DFT results

| Formula | System | Functional | Remark | Result |
|---|---|---|---|---|
| hydroxylated m-ZrO2(-111) with 4.5 × 10¹⁴ bridging OH/cm² | tetrakis(dimethylamido)hafnium adsorbed on a full inhibitor layer of ethanol (bound by EtOH + OH* → C2H5O* + H2O; 4.5 per nm²), less one molecule per cell,, in-plane cell area 1.33 nm², pressure of the gas 10 Pa | transition-state theory on rev-vdW-DF2//r²SCAN+rVV10 | not checked against measurements; with estimated vibrations | log₁₀ of the equilibrium fractional surface coverage of the undissociated molecule at 250 °C, reactions excluded -11.2 |
| amorphous WO3 slab with a surface OH density of 4.1 per nm², modeling the native oxide on tungsten | Mo(C6H6)2 adsorbed, in-plane cell area 1.46 nm², pressure of the gas 10 Pa | transition-state theory on optB88-vdW//r²SCAN+rVV10 | not checked against measurements; a structure isn't fully relaxed; an electron probably moves on adsorption; may be too low, as electrons probably enter the slab's coarsely sampled conduction band; one patch of a glass that a learned potential made; the adsorbed molecule is an ion | log₁₀ of the equilibrium fractional surface coverage of the undissociated molecule at 250 °C, reactions excluded 0.0 |
| amorphous SiO2 with 4.1 OH per nm² | (cyclopentadienyl)tris(dimethylamido)hafnium adsorbed on a full inhibitor layer of acetic acid (bound by AcOH + OH* → C2H3O2* + H2O; 3.4 per nm²), 1.45 nm² cell, gas at 10 Pa | transition-state theory on rev-vdW-DF2//r²SCAN+rVV10 | not checked against measurements; one patch of a glass that a learned potential made; the slab has a lower form; with estimated vibrations | log₁₀ of the equilibrium fractional surface coverage of the undissociated molecule at 250 °C, reactions excluded -9.4 |
| clean (110) surface of molybdenum | bis(cyclopentadienyl)dihydridomolybdenum adsorbed on a full inhibitor layer of aniline (bound by aniline → C6H6N* + ½ H2; 2.6 per nm²), in-plane cell area 1.54 nm², pressure of the gas 10 Pa | transition-state theory on r²SCAN+rVV10 | not checked against measurements; with estimated vibrations | log₁₀ of the equilibrium fractional surface coverage of the undissociated molecule at 250 °C, reactions excluded -6.5 |
| clean (111) surface of copper | RuO4 adsorbed on a full inhibitor layer of 3-hexyne (bound by hexyne → C6H9* + ½ H2; 2.7 per nm²), less one molecule per cell,, in-plane cell area 1.48 nm², pressure of the gas 10 Pa | transition-state theory on rev-vdW-DF2//r²SCAN+rVV10 | not checked against measurements; with estimated vibrations | log₁₀ of the equilibrium fractional surface coverage of the undissociated molecule at 250 °C, reactions excluded 0.0 |
| clean (110) surface of tungsten | (cyclopentadienyl)tris(dimethylamido)hafnium adsorbed on a full inhibitor layer of diethyl sulfide (bound by Et2S → C2H5S* + C2H5*; 2.7 per nm²), in-plane cell area 1.48 nm², pressure of the gas 10 Pa | transition-state theory on optB88-vdW//r²SCAN+rVV10 | not checked against measurements; with estimated vibrations | log₁₀ of the equilibrium fractional surface coverage of the undissociated molecule at 250 °C, reactions excluded -7.1 |
| TiN(100) (clean surface) | MoF6 adsorbed on a full inhibitor layer of butanal (bound by butanal → C4H7O* + ½ H2; 5.6 per nm²), less one molecule per cell,, in-plane cell area 1.78 nm², pressure of the gas 10 Pa | transition-state theory on rev-vdW-DF2//r²SCAN+rVV10 | not checked against measurements; with estimated vibrations | log₁₀ of the equilibrium fractional surface coverage of the undissociated molecule at 400 °C, reactions excluded 0.0 |
| a-Ta2O5 with an OH site density of 4.7 sites/nm² | tricarbonyl(trimethylenemethane)ruthenium adsorbed on a full inhibitor layer of (dimethylamino)trimethylsilane (bound by SiMe3(NMe2) + H* → SiC3H9* + C2H7N; 3.9 per nm²), less one molecule per cell,, in-plane cell area 1.27 nm², pressure of the gas 10 Pa | transition-state theory on HSE06-D3(BJ)//r²SCAN+rVV10 | not checked against measurements; one patch of a glass that a learned potential made; the slab has a lower form; with estimated vibrations | log₁₀ of the equilibrium fractional surface coverage of the undissociated molecule at 250 °C, reactions excluded -9.2 |
| bare Si0.5Ge0.5(100) slab whose surface dimers are buckled with p(2×2) periodicity | SiHCl3 adsorbed, in-plane cell area 1.22 nm², pressure of the gas 10 Pa | transition-state theory on rev-vdW-DF2//r²SCAN+rVV10 | not checked against measurements; one random arrangement of the alloy | log₁₀ of the equilibrium fractional surface coverage of the undissociated molecule at 250 °C, reactions excluded -8.9 |
| a-Al2O3 with an OH site density of 7.2 sites/nm² | H2 adsorbed on a full inhibitor layer of acetic acid (bound by AcOH + OH* → C2H3O2* + H2O; 5.4 per nm²), in-plane cell area 1.11 nm², pressure of the gas 10 Pa | transition-state theory on r²SCAN+rVV10 | this method missed its lab check on layers' densities and losses; one patch of a glass that a learned potential made; the reference surface relaxed to a lower form; the slab has a lower form | log₁₀ of the equilibrium fractional surface coverage of the undissociated molecule at 250 °C, reactions excluded -7.8 |
| clean (0001) surface of ruthenium | (cyclopentadienyl)tris(dimethylamido)hafnium adsorbed on a full inhibitor layer of diethyl sulfide (bound by Et2S → C2H5S* + C2H5*; 2.5 per nm²), less one molecule per cell,, in-plane cell area 1.57 nm², pressure of the gas 10 Pa | transition-state theory on r²SCAN+rVV10 | not checked against measurements; with estimated vibrations | log₁₀ of the equilibrium fractional surface coverage of the undissociated molecule at 250 °C, reactions excluded -1.6 |
| amorphous HfO2 with 6.7 OH per nm² | HfI4 adsorbed on a full inhibitor layer of ethanol (bound by EtOH + OH* → C2H5O* + H2O; 5.9 per nm²), less one molecule per cell,, 1.19 nm² cell, gas at 10 Pa | transition-state theory on ωB97M-V//r²SCAN+rVV10 | not checked against measurements; one patch of a glass that a learned potential made; with estimated vibrations | log₁₀ of the equilibrium fractional surface coverage of the undissociated molecule at 250 °C, reactions excluded -6.0 |
| β-Si3N4(0001) surface with OH and NH densities of 6.0 and 6.0 nm⁻², respectively | RuO4 adsorbed, in-plane cell area 1.50 nm², pressure of the gas 10 Pa | transition-state theory on HSE06-D3(BJ)//r²SCAN+rVV10 | not checked against measurements; the slab has a lower form | log₁₀ of the equilibrium fractional surface coverage of the undissociated molecule at 250 °C, reactions excluded -7.4 |
| bare TiSi2 (C54) (001) | ethanol adsorbed, in-plane cell area 1.57 nm², pressure of the gas 10 Pa | transition-state theory on r²SCAN+rVV10 | not checked against measurements; the slab has a lower form | log₁₀ of the equilibrium fractional surface coverage of the undissociated molecule at 250 °C, reactions excluded -0.9 |
| a-TiO2 with an OH site density of 4.1 sites/nm² | pyridine adsorbed, in-plane cell area 1.46 nm², pressure of the gas 10 Pa | transition-state theory on HSE06-D3(BJ)//r²SCAN+rVV10 | not checked against measurements; one patch of a glass that a learned potential made | log₁₀ of the equilibrium fractional surface coverage of the undissociated molecule at 250 °C, reactions excluded -0.4 |
| a-Si2N2O with NH2, OH and NH surface densities of 1.7, 3.4 and 3.4 nm⁻² | SiHCl3 adsorbed, in-plane cell area 1.18 nm², pressure of the gas 10 Pa | transition-state theory on optB88-vdW//r²SCAN+rVV10 | not checked against measurements; includes a surface proton's move; one patch of a glass that a learned potential made; the slab has a lower form | log₁₀ of the equilibrium fractional surface coverage of the undissociated molecule at 250 °C, reactions excluded -9.2 |